Calculated properties

1. monoclinic BiSbTe3 in C2/m, freestanding sheet, 1 layer thick: PBE+D3(BJ) CBM depth below vacuum 4.2 eV
2. trigonal Zr2HfS6 in P-3m1, (0001)-oriented surface, 8.7 Å thick: rVV10 CBM depth below vacuum 4.9 eV
3. scheelite-type zirconium silicate, (001)-oriented surface, 5.2 Å thick: PBE CBM depth below vacuum 3.2 eV
4. alpha-titanium trichloride, freestanding sheet, 1 layer thick: r²SCAN CBM depth below vacuum 5.1 eV